Calculated properties

Rb3(OH)3·2H2O (#6); r2SCAN+rVV10; ρ_calc 3.15 g/cc; energy relative to the most stable decomposition products 13 meV atom⁻¹; E_coh per atom 3.55 eV atom⁻¹
Au2Ni3Hf (#9), NM calculation; DFT-r2SCAN; elastic shear modulus 79 GPa; modulus of elasticity 209 GPa
Mg2SiS4 (#121); r2SCANh; formation enthalpy -1.3 eV atom⁻¹
Li2PtS3 (C2/m); evGW0 from r2SCAN; Eg^dir (evGW₀) 2.60 eV